First-principles data

RbAgSe (rubidium silver selenide) (Cmcm) | DD-RSH-CAM with spin-orbit coupling | calculated minimum direct energy gap less the fundamental gap with the dielectric-dependent range-separated hybrid DD-RSH-CAM: 0.50 eV
BiNaP$_2$S$_6$ (Pc) | DD-RSH-CAM with spin-orbit coupling | calculated minimum direct energy gap less the fundamental gap with the dielectric-dependent range-separated hybrid DD-RSH-CAM: 0.00 eV
NaH$_3$SSe (Cc) | DD-RSH-CAM with spin-orbit coupling | calculated minimum direct energy gap less the fundamental gap with the dielectric-dependent range-separated hybrid DD-RSH-CAM: 0.00 eV
LiBaInAs2 (I-4m2) | DD-RSH-CAM with spin-orbit coupling | calculated minimum direct energy gap less the fundamental gap with the dielectric-dependent range-separated hybrid DD-RSH-CAM: 0.03 eV
CaBe$_2$N$_2$ (calcium beryllium nitride) (I4/mcm) | DD-RSH-CAM | calculated minimum direct energy gap less the fundamental gap with the dielectric-dependent range-separated hybrid DD-RSH-CAM: 0.18 eV
Ga$_3$S$_4$ (gallium sulfide) (Pnnm) | DD-RSH-CAM with spin-orbit coupling | calculated minimum direct energy gap less the fundamental gap with the dielectric-dependent range-separated hybrid DD-RSH-CAM: 0.00 eV
LiGeBr$_3$ (R3c) | DD-RSH-CAM with spin-orbit coupling | calculated minimum direct energy gap less the fundamental gap with the dielectric-dependent range-separated hybrid DD-RSH-CAM: 0.00 eV
Ag$_2$SiP$_2$ (I-42d) | DD-RSH-CAM with spin-orbit coupling | calculated minimum direct energy gap less the fundamental gap with the dielectric-dependent range-separated hybrid DD-RSH-CAM: 0.02 eV
Tl2I3Br (C2/m) | DD-RSH-CAM with spin-orbit coupling | calculated minimum direct energy gap less the fundamental gap with the dielectric-dependent range-separated hybrid DD-RSH-CAM: 0.24 eV
cotunnite-type PbBr$_2$ | DD-RSH-CAM with spin-orbit coupling | calculated minimum direct energy gap less the fundamental gap with the dielectric-dependent range-separated hybrid DD-RSH-CAM: 0.09 eV
GaSe (gallium selenide) (P-3m1) | DD-RSH-CAM with spin-orbit coupling | calculated minimum direct energy gap less the fundamental gap with the dielectric-dependent range-separated hybrid DD-RSH-CAM: 0.00 eV
Rb2CaH4 (I4/mmm) | DD-RSH-CAM with spin-orbit coupling | calculated minimum direct energy gap less the fundamental gap with the dielectric-dependent range-separated hybrid DD-RSH-CAM: 0.00 eV
Li3ClF6 (Cm) | DD-RSH-CAM | calculated minimum direct energy gap less the fundamental gap with the dielectric-dependent range-separated hybrid DD-RSH-CAM: 0.10 eV
CaB2S4 (I-4) | DD-RSH-CAM | calculated minimum direct energy gap less the fundamental gap with the dielectric-dependent range-separated hybrid DD-RSH-CAM: 0.25 eV
Ca$_2$SbI (R-3m) | DD-RSH-CAM with spin-orbit coupling | calculated minimum direct energy gap less the fundamental gap with the dielectric-dependent range-separated hybrid DD-RSH-CAM: 0.38 eV
γ-Ag$_3$SI | DD-RSH-CAM with spin-orbit coupling | calculated minimum direct energy gap less the fundamental gap with the dielectric-dependent range-separated hybrid DD-RSH-CAM: 0.44 eV